{"formula": "the gas-phase dissociative ionization e⁻ + PH2(NH2) → PH2⁺ + NH2 + 2 e⁻", "xc": "CCSD(T)//ωB97X-D3(BJ)", "remark": "not checked against measurements", "thermochemical threshold energy at 0 K [eV]": 12.95}
{"formula": "gas-phase ion-pair formation e⁻ + AcOnBu → CH3C(O)OCH2⁻ + nPr⁺ (rearranged) + e⁻", "case": "parent molecule: butyl acetate", "xc": "B2GP-PLYP-D3(BJ)//ωB97X-D3(BJ)", "remark": "not checked against measurements", "thermochemical threshold energy at 0 K [eV]": 10.40}
{"formula": "gas-phase dissociative ionization e⁻ + BCl(NEtMe) → BCl⁺ + NEtMe + 2 e⁻", "xc": "B2GP-PLYP-D3(BJ)//ωB97X-D3(BJ)", "remark": "not checked against measurements", "thermochemical threshold energy at 0 K [eV]": 13.49}
{"formula": "dissociative electron capture by gaseous AlCl2(NSi2H6) to give AlCl(NSi2H6) + Cl⁻", "xc": "CCSD(T)//ωB97X-D3(BJ)", "remark": "not checked against measurements", "thermochemical threshold energy at 0 K [eV]": 1.52}
{"formula": "gas-phase dissociative ionization e⁻ + GeMe2Br2 → GeMe2Br + Br⁺ + 2 e⁻", "xc": "PBE0-D3(BJ)//ωB97X-D3(BJ)", "remark": "not checked against measurements", "thermochemical threshold energy at 0 K [eV]": 15.36}
{"formula": "the gas-phase dissociative ionization e⁻ + Ge(OMe)4 → Ge(OMe)3⁺ + OCH3 + 2 e⁻", "xc": "B2GP-PLYP-D3(BJ)//ωB97X-D3(BJ)", "remark": "not checked against measurements", "thermochemical threshold energy at 0 K [eV]": 10.89}
{"formula": "the gas-phase ion-pair formation e⁻ + GaMe2(CF3) → GaMe(CF3)⁺ + CH3⁻ + e⁻", "xc": "ωB97M-V//ωB97X-D3(BJ)", "remark": "not checked against measurements", "thermochemical threshold energy at 0 K [eV]": 10.22}
{"formula": "gas-phase ion-pair formation e⁻ + Ir(NMe2) → Ir⁻ + NMe2⁺ + e⁻", "xc": "r2SCAN-D4//ωB97X-D3(BJ)", "remark": "not checked against measurements; a ground state's spin is unsure; the ion is taken intact, though it has a lower isomer", "thermochemical threshold energy at 0 K [eV]": 9.96}
{"formula": "dissociative electron attachment to gas-phase Cr(CO)3 producing Cr(CO)2⁻ and CO", "xc": "PBE0-D3(BJ)//ωB97X-D3(BJ)", "remark": "not checked against measurements; a ground state's spin is unsure", "thermochemical threshold energy at 0 K [eV]": 0.51}
{"formula": "gas-phase DEA reaction TiOF + e⁻ → TiF⁻ + O", "xc": "ωB97M-V//ωB97X-D3(BJ)", "remark": "not checked against measurements", "thermochemical threshold energy at 0 K [eV]": 5.74}
{"formula": "dissociative ionization of gaseous Ti(OH) to Ti + OH⁺ + 2 e⁻ by electron impact", "xc": "r2SCAN-D4//ωB97X-D3(BJ)", "remark": "not checked against measurements; a ground state's spin is unsure", "thermochemical threshold energy at 0 K [eV]": 18.13}
{"formula": "gas-phase ion-pair formation e⁻ + Si(OMe)2(OtBu) → Si(OMe)(OtBu)⁺ + OCH3⁻ + e⁻", "xc": "ωB97M-V//ωB97X-D3(BJ)", "remark": "not checked against measurements", "thermochemical threshold energy at 0 K [eV]": 9.44}